Computed values

rhombohedral MgZnPbMnO6 (R3) was studied in PET-OMat-S+D3(BJ) (machine-learned potential), where its volume equals 11.1 Å³/atom.